DFT results

Task: estimate the rSCAN result for Ti substituting for Hf in Hf2CN in R-3m (25% Ti).
Answer: near-Fermi-level density of states (DOS, window half-width ≈ 0.4 eV) 0.244 states/eV per atom

Task: estimate the DFT-PBEsol result for the ordered Hf0.5Ti0.5Si2 (010) surface in Amm2, orthorhombic (7.2 Å film).
Answer: mean nearest-neighbour distance 2.487 angstrom, film thickness (nucleus to nucleus) 5.948 angstrom and shortest interatomic distance 2.375 angstrom

Task: estimate the PBE+D3(BJ) result for the neutral S vacancy (VS) (site 3 of 4) in W3TaS4Se4 in P3m1, trigonal (36-atom cell).
Answer: average outward breathing displacement of the defect's nearest neighbours -0.025 angstrom and maximum host-atom displacement Δr_max 0.028 angstrom

Task: estimate the DFT-r2SCAN result for the FeB-type TiSi (100) surface in Pnma, orthorhombic (16.3 Å film).
Answer: near-Fermi-level density of states (DOS, window half-width ≈ 0.2 eV) 0.456 states/eV per atom

Task: estimate the SCAN result for the (0001) surface of TaMo4 in R-3m (4.6 Å film) (remark: doubtful: it includes the strain energy of another functional's geometry).
Answer: surface energy γ 2.97 J m-2

Q: What does LAK give for S substituting for N (site 2 of 3) in B2NP in Cm (1 in 6) (remark: doubtful: it includes the strain energy of another functional's geometry)?
A: The substitution energy is 2.44 eV.

Task: estimate the DFT-PBEsol result for the neutral Fe vacancy (VFe) in FeAgO2 in R-3m, rhombohedral (28-atom cell, from the pure elements).
Answer: energy of formation 1.82 eV

Q: What does DFT-r2SCAN give for substitutional In on the Si site (InSi) (next to 1 Mo, 3 Nb, 9 Si and 1 Ti) in MoNb2TiSi8 in C222, orthorhombic (1 in 16)?
A: The unit-cell parameter a is 8.404 angstrom, the b-axis lattice constant is 8.675 angstrom, the cell parameter along the c axis is 4.791 angstrom, the doped-site bond distance d_avg, averaged over the 14 nearest neighbours is 2.898 angstrom and the relative change in volume per atom is 2.812 %.

Q: What does DFT-PBE give for a thin film exposing the (110) face of InTe (about 11 Å thick, with Cd for the outermost In) (remark: doubtful)?
A: The near-Fermi-level density of states (DOS, window half-width ≈ 0.2 eV) is 0.406 states/eV per atom.

Task: estimate the DFT-PBE result for a neutral Hf vacancy in HfZrC2 in P4/mmm (32-atom cell).
Answer: near-Fermi-level density of states (DOS, window half-width ≈ 0.4 eV) 0.266 states/eV per atom

Q: What does PBE+D3 give for the ordered Ge0.5Si0.5O2 (001) surface in P2_1, monoclinic (21.4 Å film) (remark: doubtful: it includes the strain energy of another functional's geometry)?
A: The surface energy γ is 1.46 J m-2.

Task: estimate the DFT-PBEsol result for the AgCo (10-10) surface in R-3m, rhombohedral (3.9 Å film).
Answer: surface energy γ 1.51 J m-2

Task: estimate the DFT (LDA) result for a nanosheet of ZrHf2S6 in P-31m, trigonal (2 layers).
Answer: calculated E_g 0.93 eV

Task: estimate the DFT-r2SCAN result for the β-BeO (001) surface (8.1 Å film).
Answer: surface energy γ 1.95 J m-2

Task: estimate the SevenNet-0 (machine-learned potential) result for NiIr3Ge2Si2 in Fmm2 (remark: doubtful: the cell and its end members may not have kept one structure).
Answer: enthalpy of mixing ΔH_mix from the Pmm2 end members Ni2GeSi and Ir2GeSi -34.67 meV per atom

Q: What does PW91 give for the ordered MnGa0.5Al0.5 (110) surface in Pmmm, orthorhombic (10.9 Å film)?
A: The net magnetization is 1.36 μB per atom.